Simulation summary

r²SCAN+rVV10 run on monoclinic ordered GeSe0.75S0.25 in Pm finished: m_h* along the heaviest direction = 1.62 mₑ, energy separation between the highest and second-highest valence bands at the VBM k-point = 0.83 eV, minimum interband spacing to the next-higher band over near-edge electron states = 0.04 eV, smallest energy separation to the next band among states near the valence band maximum = 0.23 eV, magnitude of the exchange splitting of the conduction band edge = 0.00 eV, depth of the highest opposite-spin valence state below the valence band maximum = 0.00 eV
the Wannier-Mott model (on r²SCAN's masses and permittivity) run on orthorhombic CaTiN2 in Pmmn finished: exciton binding energy in the hydrogenic Wannier model = 0.050 eV, exciton Bohr radius (Wannier-Mott model) = 19.6 Å
r²SCAN run on tetragonal NaCa2 in I4/mmm finished: ρ = 1.39 g/cc, energy relative to the most stable decomposition products = 49 meV per atom, cohesive energy (E_coh) = 1.70 eV atom⁻¹, electronic DOS g(E_F) = 0.90 per eV per atom
r²SCAN run on Li2MgI4 in I-42m finished: r2SCAN high-frequency relative permittivity = 3.21